First-principles data

| crystal | space group | case | observed | theory | remark | result |
|---|---|---|---|---|---|---|
| Sr-Ga-Al compound SrGa$_{2}$Al$_{2}$ | C2/m, #12 | (010) face, 8.8-Å-thick slab | - | DFT-PBE | - | vacuum work function 3.93 eV |
| hafnium titanium molybdenum silicide (HfTiMo$_{2}$Si$_{4}$) | C2/m, #12 | (100) face, 12.5-Å-thick slab | - | DFT (r2SCAN) | - | surface formation energy 2.24 J/m² |
| o-HfO$_{2}$ | Pca2$_{1}$, #29 | (100) face, 5.2-Å-thick slab | bulk HfO2 (phase not stated): smallest direct gap = 5.9 eV | HSE06@PBE | - | calculated direct band gap 5.944 eV |
| zirconium tin platinum selenide (ZrSn$_{2}$PtSe$_{8}$) | P2/m, #10 | nanosheet, 2-layer slab | - | PBE+D3(BJ) | - | IP 5.70 eV |
| indium gallium antimonide (In$_{3}$GaSb$_{4}$) | P$\bar{4}$3m, #215 | - | - | DFT (LDA) | - | ρ$_{calc}$ 5.810 g cm⁻³; mean nearest-neighbour distance 2.706 angstrom; a 6.362 angstrom; avg. distance from In to its 4 NNs 2.789 angstrom; avg. distance from Ga to its 4 NNs 2.657 angstrom |
| NaCl-type AlP | - | - | AlP (cubic, F-43m): density = 2.4 g/cm³ (300 K) | DFT-PBEsol | - | a 5.035 angstrom; ρ$_{calc}$ 3.016 g cm⁻³; mean nearest-neighbour distance 2.517 angstrom; avg. distance from P to its 6 NNs 2.517 angstrom |
| Ti-Mo-Al compound TiMoAl$_{6}$ | C2/m, #12 | (010) face, 9.5-Å-thick slab | - | DFT-PBE | - | electronic DOS in a window of about ±0.2 eV centered on the Fermi energy 0.551 states/eV per atom |
| gallium scandium aluminum oxide (GaSc$_{2}$AlO$_{6}$) | R3, #146 | - | - | DFT-PBE | doubtful: it includes the strain energy of another functional's geometry | formation energy from the elements -2.91 eV atom⁻¹ |
| Si$_{5}$Ge$_{3}$ | P$\bar{4}$3m, #215 | - | - | r2SCAN+rVV10 | doubtful: it includes the strain energy of another functional's geometry | ΔE$_{mix}$ vs. Fd$\bar{3}$m Si and Fd$\bar{3}$m Ge 11.15 meV per atom |
| SiAs | - | sheet | - | r2SCAN+D3(BJ) | - | E$_{vac}$ − E$_{CBM}$ 3.76 eV |
| Nb$_{2}$CSn MAX phase | P6$_{3}$/mmc, #194 | neutral C vacancy (VC), calculated in a cell of 32 atoms | - | DFT-PBEsol | - | average outward breathing displacement of the defect's nearest neighbours -0.008 angstrom; greatest distance moved by any host atom 0.036 angstrom |
| tantalum niobium germanide (Ta$_{2}$NbGe$_{6}$) | C222, #21 | - | - | r2SCAN+rVV10 | - | calculated E$_{gap}$ 0.00 eV |
| tetragonal PbBaO$_{3}$ | I4/mcm, #140 | (100) face, 6.0-Å-thick slab | - | DFT-PBEsol | - | IP 5.55 eV |
| YTaO4 | P21 | (001) surface, 10.6 Å film | - | DFT-PBEsol | - | mean nearest-neighbour distance 2.021 angstrom; extent of the slab's atomic coordinates along the surface normal 9.615 angstrom; shortest interatomic distance d$_{min}$ 1.958 angstrom |
| hafnium tin sulfide (HfSn$_{2}$S$_{6}$) | C2/m, #12 | nanosheet, 2-layer slab | - | DFT (r2SCAN) | - | hole effective mass m$_{h}$* harmonically averaged over directions 0.407 m₀ |
| cubic SrF$_{2}$ | - | (111) face, 13.5-Å-thick slab | surface energy = 0.42 J/m² (single crystal, (111) face, cleavage) | PET-MAD-S 1.6+D3(BJ) (machine-learned potential) | - | surface formation energy 0.55 J/m² |
| NbSSe | R3m, #160 | nanosheet, 2-layer slab | - | DFT (LDA) | doubtful | vacuum work function 5.90 eV |
| monoclinic HfTaS2Te2 | P2/m, #10 | - | - | DFT-PBE | doubtful: it includes the strain energy of another functional's geometry | formation energy from the elements -0.91 eV atom⁻¹ |
| lithium vanadium cobalt phosphide (Li$_{2}$VCoP$_{2}$) | P$\bar{4}$m2, #115 | - | - | DFT-PBE | - | calculated E$_{gap}$ 0.00 eV |
| TiSiO$_{4}$ | P321, #150 | N incorporated on the O sublattice (NO) (next to 1 Si and 1 Ti), 4.17% N doping | - | DFT-PBEsol | doubtful | largest local spin magnetic moment μ$_{spin}$ 0.273 Bohr magnetons |
| titanium niobium boride (TiNbB$_{2}$) | Pmn2$_{1}$, #31 | (100) face, 9.3-Å-thick slab | - | DFT-PBE | - | calculated E$_{gap}$ 0.00 eV |
| aluminum indium gallium nitride (AlIn$_{3}$Ga$_{2}$N$_{6}$) | P1, #1 | - | - | MACE-MPA-0+D3(BJ) (machine-learned potential) | - | VRH shear modulus G 68.38 GPa; VRH-averaged elastic modulus E 176.1 GPa; frequency of the highest optical mode at Γ in the computed cell 678.2 cm⁻¹; formation energy referenced to the P31m phases of AlIn$_{5}$N$_{6}$ and AlGa$_{5}$N$_{6}$ 8.748 meV per atom; VRH Poisson's ratio 0.288; empirical Vickers hardness estimate 10.32 GPa |
| Ge2Ti2Te5 | P-3m1 | Al substituting for Ge, 25% Al | - | LDA+SOC | doubtful | electronic DOS in a window of about ±0.4 eV centered on the Fermi energy 0.715 states/eV per atom |
| WSeS | C2/m | sheet, 2 layers | - | PBE+D3(BJ) | - | IP 5.04 eV |
| Th-Ga compound Th$_{2}$Ga | I4/mcm, #140 | Zn incorporated on the Ga sublattice (ZnGa), substituted fraction x = 1/8 | - | DFT-PBEsol | - | electronic DOS in a window of about ±0.4 eV centered on the Fermi energy 1.050 states/eV per atom |
| α-Ga$_{2}$O$_{3}$ | - | - | Ga2O3 (C2/m): formation enthalpy = -1080 kJ/mol (298 K) | DFT (r2SCAN) | - | formation energy from the elements -2.10 eV atom⁻¹ |
| gallium aluminum arsenide (Ga$_{5}$AlAs$_{6}$) | P3m1, #156 | neutral Ga vacancy (VGa) (site 1 of 5), calculated in a cell of 48 atoms | - | DFT-PBEsol | doubtful: the moment doesn't fit the electron count, so bands are partly filled on this k-mesh | net magnetic moment of the simulation cell (spin only) 0.593 Bohr magnetons; largest local spin magnetic moment μ$_{spin}$ 0.067 Bohr magnetons |
| cubic TiH$_{2}$ | - | - | - | r2SCAN+rVV10 | - | electronic DOS in a window of about ±0.2 eV centered on the Fermi energy 0.554 states/eV per atom; ⟨v$_{F}$⟩ 1.976 10⁵ m/s |
| gallium aluminum nitride (GaAlN$_{2}$) | P3m1, #156 | (11$\bar{2}$0) face, 4.7-Å-thick slab | - | PBE+D3 | - | IP 5.45 eV |
| Ruddlesden-Popper Ba2ZrO4 | I4/mmm | Hf substituting for Zr, 1 in 5 | - | DFT-PBEsol | - | a 4.173 angstrom; lattice constant c 13.44 angstrom; average distance from the dopant site to its 6 nearest neighbors 2.079 angstrom; atomic volume change ΔΩ/Ω$_{0}$ -0.339 % |
| Mn3S2Se | Immm | (010) surface, 9.8 Å film | - | DFT (LDA) | doubtful | electronic DOS in a window of about ±0.2 eV centered on the Fermi energy 0.727 states/eV per atom |
| copper zinc oxide (CuZnO$_{2}$) | P$\bar{4}$m2, #115 | Al incorporated on the Zn sublattice (AlZn), substituted fraction x = 1/8 | - | DFT (r2SCAN) | - | electronic DOS in a window of about ±0.4 eV centered on the Fermi energy 0.425 states/eV per atom; degree of spin polarisation around E$_{F}$ -87.16 %; net magnetic moment of the simulation cell (spin only) 6.999 Bohr magnetons; largest local spin magnetic moment μ$_{spin}$ 0.567 Bohr magnetons |